PBEsol run on Pb3C2Ge (space group C2221, no. 20) finished: formation energy per atom = 1.20 eV atom⁻¹
SevenNet-l3i5+D3(BJ) (machine-learned potential) run on ordered Hf0.5Zr0.5Se0.5S2.5 (space group Pm, no. 6), freestanding sheet, 1L finished: formation energy per atom = -1.26 eV atom⁻¹
PBEsol run on ordered Cd0.4Zn0.6S0.8Se0.2 (space group R3m, no. 160) finished: formation energy per atom = -0.69 eV atom⁻¹
r2SCAN run on ordered Hf0.25Ti0.75 (space group P63/mmc, no. 194) finished: formation energy per atom = 0.02 eV atom⁻¹
PBE run on ordered Ta0.5Nb0.5As0.5P0.5 (space group P3m1, no. 156) finished: formation energy per atom = -0.80 eV atom⁻¹
PBEsol run on ordered Hf0.25Zr0.25Ti0.5O2 (space group Imm2, no. 44) finished: formation energy per atom = -3.33 eV atom⁻¹
PBE run on ordered VSn0.75Ge0.25H (space group P-6m2, no. 187) finished: formation energy per atom = 0.00 eV atom⁻¹
PBEsol run on NbV2B3 (space group I4/mmm, no. 139) (remark: doubtful: it includes the strain energy of another functional's geometry) finished: formation energy per atom = -0.43 eV atom⁻¹
PBEsol run on FeSi-type PtAl (remark: doubtful: it includes the strain energy of another functional's geometry) finished: formation energy per atom = -1.04 eV atom⁻¹; vs experiment: formation enthalpy -47.95 kcal/mol (298 K)
PBEsol run on NbMoB4 (space group P6/mmm) finished: formation energy per atom = -0.57 eV atom⁻¹
PET-OMAD-S (machine-learned potential) run on TiMoSi4 (space group F222) finished: formation energy per atom = -0.61 eV atom⁻¹
SevenNet-l3i5+D3(BJ) (machine-learned potential) run on InGaSe2 (space group Pm), sheet, 1 layer finished: formation energy per atom = -0.45 eV atom⁻¹
PBE run on GeHfO4 (space group P21/m, no. 11) (remark: doubtful: it includes the strain energy of another functional's geometry) finished: formation energy per atom = -2.38 eV atom⁻¹
PBE+D3(BJ) run on BiSb3Se4Te2 (space group Pm, no. 6), freestanding sheet, 1L finished: formation energy per atom = -0.15 eV atom⁻¹
revTPSS run on Ge5SSe2Te2 (space group Cm) (remark: doubtful: it includes the strain energy of another functional's geometry) finished: formation energy per atom = -0.17 eV atom⁻¹
rev-vdW-DF2 run on Mo3ReS5Te3 (space group Cm, no. 8), freestanding sheet, 1L (remark: doubtful: it includes the strain energy of another functional's geometry) finished: formation energy per atom = -0.45 eV atom⁻¹
LDA run on trigonal lithium hexafluorozirconate (remark: doubtful: it includes the strain energy of another functional's geometry) finished: formation energy per atom = -3.77 eV atom⁻¹
rev-vdW-DF2 run on thallium(I) iodide (TlI) (space group Cmcm, no. 63), freestanding sheet, 1L finished: formation energy per atom = -0.75 eV atom⁻¹
LAK run on α-quartz germania (space group P3121, no. 152) (remark: doubtful: it includes the strain energy of another functional's geometry) finished: formation energy per atom = -1.88 eV atom⁻¹; vs experiment: formation enthalpy -131.7 kcal/mol (quartz type)
optB86b-vdW run on ordered W0.5Mo0.5S2 (space group C2/m, no. 12) (remark: doubtful: it includes the strain energy of another functional's geometry) finished: formation energy per atom = -1.02 eV atom⁻¹
PBE run on CdZn2O3 (space group P3m1) finished: formation energy per atom = -1.25 eV atom⁻¹
PBEsol run on PbCaH4 (space group Pmn21, no. 31) finished: formation energy per atom = -0.09 eV atom⁻¹
SevenNet-l3i5 (machine-learned potential) run on LuTiB2O6 (space group R-3, no. 148) finished: formation energy per atom = -2.87 eV atom⁻¹
r²SCAN+D3(BJ) run on ordered WS1.5Te0.5 (space group Pmn21, no. 31) finished: formation energy per atom = -0.74 eV atom⁻¹